At the r²SCAN level, Na₃PdIn₃O₈ (No. 166) shows an average Na Bader charge of 0.87 e, an average Pd Bader charge of 1.42 e, an average In Bader charge of 1.89 e and an average O Bader charge of -1.21 e.
According to r2SCAN+rVV10, K₃LaU₂Te₆ (No. 12) has an average K Bader charge of 0.79 e, an average La Bader charge of 1.74 e, an average U Bader charge of 1.73 e and an average Te Bader charge of -1.26 e.